1. Hf3Si2 (hafnium silicide) (P4/mbm), (1 0 0) surface plane, 17.4 Å film: HSE06 workfunction 3.85 eV
2. Zr-Zn-In compound Zr3Zn4In2 (C2/m), (0 0 1) surface plane, 14.7 Å film: LDA workfunction 4.39 eV